Q: What does r²SCAN with spin-orbit coupling give for TiW2B4 (space group Immm)?
A: The r2SCAN+SOC band gap is 0.00 eV.